Ir(111) (clean), band of the antisymmetric deformation of CH3 bonded to Pt (6 modes per cell) at the reacting site after the step Pt(MeCp)Me3 → C9H15Pt* + H* (Pt(MeCp)Me3 dissociates at a C-H bond of the ring's methyl), simulation cell of 1.0 nm²
functional: PBEsol
remark: not checked against measurements; the product may have lower forms
infrared intensity (per cell, field normal to the surface): 6.9 km/mol

amorphous SiO$_{2}$ with a surface OH density of 4.1 nm⁻², band of the twist of CH2 bonded to two C (mixed with the twist of CH2 bonded to C and Si; one mode per cell) at the reacting site before the step O-H* + O-Si(nPr)Cl2* → (O)2Si(nPr)Cl* + HCl (earlier: Si(nPr)Cl3 binds at O-H and loses Cl as HCl), simulation cell of 1.5 nm²
functional: r2SCAN+rVV10
remark: not checked against measurements; one small patch, and a learned potential made the glass
infrared intensity (per cell, field normal to the surface): 0.5 km/mol

β-Si$_{3}$N$_{4}$(0001) surface terminated with 6.0 NH$_{2}$ and 6.0 NH per nm², band of the symmetric N-H stretch of weakly hydrogen-bonded NH2 bonded to Si (2 modes per cell) at the reacting site after the step N-H* + Mo(NtBu)2(NMe2)2 → N-Mo(NtBu)2(NMe2)* + HNMe2, simulation cell of 1.5 nm²
functional: PBEsol
remark: not checked against measurements; the product may have lower forms; rough, from few k-points
infrared intensity (per cell, summed over both in-plane directions): 26 km/mol

Mo(110) (clean), band of the antisymmetric stretch of H bonded to Mo and Si (mixed with the symmetric stretch of H bonded to Mo and Si; 2 modes per cell) at the reacting site after the step SiH2Cl2 → SiH2Cl* + Cl*, simulation cell of 1.1 nm²
functional: rev-vdW-DF2
remark: not checked against measurements; the product may have lower forms
infrared intensity (per cell, field normal to the surface): 11 km/mol

amorphous InGaZnO$_{4}$ with a surface OH density of 6.9 nm⁻², band of the W-F stretch of F bonded to W (one mode per cell) at the reacting site after the step O-WF5* + H2O → O-WF4(OH)* + HF (earlier: WF6 binds at O-H and loses F as HF), simulation cell of 1.2 nm²
functional: r2SCAN+rVV10
remark: not checked against measurements; one small patch, and a learned potential made the glass; the product may have lower forms
infrared intensity (per cell, field normal to the surface): 39 km/mol

OH/H-terminated Si(100)-(2×1) (one of each per dimer, all OH on the same side of the dimer row), band of the torsion of OH bonded to Si (one mode per cell) at the reacting site before the step O-H* + O-MoO2Cl* → (O)2MoO2* + HCl (earlier: MoO2Cl2 binds at O-H and loses Cl as HCl), simulation cell of 1.2 nm²
functional: PBEsol
remark: not checked against measurements; another conformer than in r2SCAN+rVV10; rough, from few k-points
infrared intensity (per cell, summed over both in-plane directions): 160 km/mol

hydroxylated m-HfO$_{2}$($\bar{1}$11) with 2.3 terminal and 2.3 bridging OH groups per nm², band of the antisymmetric C-H stretch of CH3 bonded to Al and Hf (one mode per cell) at the reacting site after the step O-H* + AlMe3 → O-AlMe2* + CH4, simulation cell of 1.3 nm²
functional: r2SCAN+rVV10
remark: not checked against measurements; the product may have lower forms
infrared intensity (per cell, field normal to the surface): 0.1 km/mol